Simulation summary

* Ni adatom on free-standing graphene with a hexavacancy (one six-membered ring missing) whose 6 rim atoms are replaced by O, in its most strongly bound position: r2SCAN+rVV10 normal distance to the central plane of the 2D layer 0.33 Å, Bader partial charge of nickel 0.78 e, local magnetic moment on the Ni atom from Hirshfeld partitioning 0.00 μB, net spin magnetization 0 μB, minimum Ni–O distance 1.72 Å, minimum Ni–C distance 1.79 Å